Calculated properties

Q: What does SevenNet-0 (machine-learned potential) give for Cd3Ag5 [Pm, #6]?
A: The lowest optical phonon at the zone centre (negative if imaginary) is 44.65 cm⁻¹.

Task: estimate the PET-OMat-S+D3(BJ) (machine-learned potential) result for a two-dimensional structure of hafnium nitride iodide (under an in-plane biaxial strain of -1%).
Answer: lowest optical phonon at the zone centre (negative if imaginary) 61.01 cm⁻¹

Q: What does PBEsol give for LuIn3 [Pm-3m, #221]?
A: The lowest optical phonon at the zone centre (negative if imaginary) is 90.10 cm⁻¹.

Task: estimate the SevenNet-0 (machine-learned potential) result for D022 niobium trialuminide [I4/mmm, #139] (uniaxial [001] strain of +1.2%).
Answer: lowest optical phonon at the zone centre (negative if imaginary) 120.9 cm⁻¹

Task: estimate the PBEsol+D3 result for zinc blende silicon carbide (under biaxial strain of +1.5% in the (001) plane, other dimensions fixed).
Answer: lowest optical phonon at the zone centre (negative if imaginary) 785.5 cm⁻¹

Task: estimate the PBE+D4 result for AgCuCl2 [P3m1] (at 6 GPa).
Answer: lowest optical phonon at the zone centre (negative if imaginary) 45.02 cm⁻¹

Q: What does PET-MAD-S 1.6 (machine-learned potential) give for BaHfSiCl [R3m, #160]?
A: The lowest optical phonon at the zone centre (negative if imaginary) is 60.90 cm⁻¹.

Q: What does CHGNet 0.3.0 (machine-learned potential) give for CoAl3 [Pm-3m] (+3% uniaxial strain along [111])?
A: The lowest optical phonon at the zone centre (negative if imaginary) is -115.9 cm⁻¹.

Q: What does PBE give for mercury sulfide [P3221, #154]?
A: The lowest optical phonon at the zone centre (negative if imaginary) is 33.79 cm⁻¹ and the mean electronic relative permittivity is 6.278.
In the lab, it shows an electronic permittivity of 6.25 (α, in the basal plane).

Task: estimate the SevenNet-l3i5 (machine-learned potential) result for La5ScO9 [P3m1, #156].
Answer: lowest optical phonon at the zone centre (negative if imaginary) -78.12 cm⁻¹

Task: estimate the PBEsol result for ordered Ge0.5Si2.5N4 [R-3m, #166] ((0001) in-plane biaxial strain of +1.5%).
Answer: lowest optical phonon at the zone centre (negative if imaginary) 211.5 cm⁻¹, mean electronic relative permittivity 5.658, long-wavelength refractive index (mean over directions) 2.379 and birefringence (extraordinary less ordinary index) -0.002

Q: What does PET-OMAD-S (machine-learned potential) give for Ga5Al3P3As5 [P3m1]?
A: The lowest optical phonon at the zone centre (negative if imaginary) is 29.98 cm⁻¹.